First-principles data

Task: estimate the r2SCAN+rVV10 result for the neutral point defect v_Zn in Mg2CdZnO4 (P4/mmm) (32-site supercell, all Δμ = 0 relative to the elemental phases) (remark: doubtful: it includes the strain energy of another functional's geometry).
Answer: formation energy E_f 3.95 eV

Q: What does MACE-MPA-0 (machine-learned potential) give for the neutral point defect v_Zn (site 2 of 3) in PbCdZn6Se8 (P-42m) (32-site supercell, all Δμ = 0 relative to the elemental phases)?
A: The formation energy E_f is 1.45 eV.

Task: estimate the DFT (PBEsol) result for the neutral point defect v_Co (site 1 of 2) in Ti6Co7Al16 (Fm-3m) (29-site supercell, all Δμ = 0 relative to the elemental phases).
Answer: formation energy E_f 1.34 eV

Task: estimate the MS1 result for the neutral point defect v_N (site 1 of 3) in Hf3Zr3CN3 (Cm) (30-site supercell, all Δμ = 0 relative to the elemental phases) (remark: doubtful: it includes the strain energy of another functional's geometry).
Answer: formation energy E_f 3.43 eV